Computed values

With HSE06, we obtain for Ba<sub>2</sub>RhZrO<sub>6</sub> (space group No. 225) a largest absolute integrated magnetization in any Rh atomic sphere of 0.64 μ_B.
With r²SCAN, we obtain for TiP<sub>4</sub> (space group No. 15) a hull distance of 55 meV atom⁻¹.
With r²SCAN, we obtain for CaAuZn<sub>5</sub> (space group No. 62) a V<sub>zz</sub> at the Au nucleus of -10.3 ×10²¹ V/m² and an electric field gradient asymmetry η at the gold nucleus of 0.26.
With r²SCAN with HSE06 band edges, we obtain for N<sub>O</sub> in Li<sub>5</sub>TaO<sub>5</sub> (space group No. 12) (site 2d at 0 0.5 0.5, in the growth that favours it most) a defect formation energy E^f for a mid-gap Fermi level of 1.05 eV.
Calculations on Sn<sub>Sb</sub> in Na<sub>2</sub>Sb<sub>4</sub>O<sub>7</sub> (space group No. 15) (site 8f at 0.14 0.25 0.68, in the growth that favours it most) with r²SCAN with HSE06 band edges yield a defect formation energy E^f for a mid-gap Fermi level of 1.01 eV.
Calculations on AgAsO<sub>2</sub> (space group No. 5) with r²SCAN yield a vibrational Helmholtz free energy at 298 K of 8 meV atom⁻¹.
With r²SCAN+U, we obtain for CoP<sub>2</sub>O<sub>7</sub> (space group No. 4) a max. atomic-sphere spin moment m<sub>s</sub> of 0.94 μ_B and an energy change from the most favourable altermagnetic order to the most favourable competing order of -0.6 meV per magnetic atom.
Calculations on ScInS3 (space group P21/m) with r²SCAN + spin-orbit coupling yield an intrinsic Seebeck coefficient at 900 K of -100 μV K⁻¹.
With r²SCAN with HSE06 band edges, we obtain for Mg<sub>In</sub> in Mg<sub>2</sub>InPN<sub>4</sub> (space group No. 31) (in equilibrium with the phases into which the crystal would decompose) a defect formation energy E^f for a mid-gap Fermi level of 0.42 eV.
With r²SCAN, we obtain for HfNiRhIr (space group Pmmm) a V<sub>zz</sub> at the Ir nucleus of 10.2 ×10²¹ V/m² and an electric field gradient asymmetry η at the iridium nucleus of 0.96.
Calculations on Ba<sub>3</sub>Ca<sub>2</sub>Ag<sub>2</sub> (space group No. 12) with r²SCAN yield a V<sub>zz</sub> at the Ca nucleus of 1.09 ×10²¹ V/m², an electric field gradient asymmetry η at the calcium nucleus of 0.31, an abs(C<sub>Q</sub>) for Ca of 1.08 MHz, a position of the highest-frequency peak in the calcium NQR spectrum of 0.229 MHz, a V<sub>zz</sub> at the Ag nucleus of -4.55 ×10²¹ V/m² and an electric field gradient asymmetry η at the silver nucleus of 0.02.
Calculations on the orthorhombic LaCrO3(110)/tetragonal La2Pd2O5(110) interface with r²SCAN+rVV10 with HSE06 band edges yield a valence-band edge of LaCrO<sub>3</sub> above that of La<sub>2</sub>Pd<sub>2</sub>O<sub>5</sub> of -0.30 eV and a conduction-band edge of LaCrO<sub>3</sub> above that of La<sub>2</sub>Pd<sub>2</sub>O<sub>5</sub> of 1.24 eV.
With r²SCAN, we obtain for the Mössbauer signal from 197Au nuclei in Hf<sub>4</sub>IrAu (space group No. 123) a ΔE<sub>Q</sub>(Au) of -2.18 mm/s, a V<sub>zz</sub> at the Au nucleus of -20.5 ×10²¹ V/m² and an electric field gradient asymmetry η at the gold nucleus of 0.00.
With HSE06 + spin-orbit coupling, we obtain for p-type transport in 6H-cadmium diiodide (space group No. 164) a thermoelectric power at 600 K and a carrier density of 1e+18 cm⁻³ of 693 μV K⁻¹, a thermoelectric power at 600 K and a carrier density of 1e+19 cm⁻³ of 496 μV K⁻¹, a thermoelectric power at 600 K and a carrier density of 1e+20 cm⁻³ of 308 μV K⁻¹ and a thermoelectric power at 600 K and a carrier density of 1e+21 cm⁻³ of 151 μV K⁻¹.
Calculations on HgMn(SeCN)<sub>4</sub> (space group No. 82) with r²SCAN yield a V<sub>zz</sub> at the C nucleus of -3.81 ×10²¹ V/m².
Calculations on Ni<sub>Ag</sub> in ordered Ba<sub>0.5</sub>Sr<sub>0.5</sub>AgTeF (space group No. 99) with r²SCAN with HSE06 band edges yield a zero-phonon transition energy for electron capture by the q = +1 defect of 1.55 eV, a relaxation energy for electron capture in charge state +1 of 0.28 eV, a mean phonon energy ħω for electron capture at q = +1 of 15 meV, an emission peak energy for radiative electron capture in charge state +1 of 1.27 eV and a PL band width W(300 K) for electron capture by the +1 state of 0.29 eV.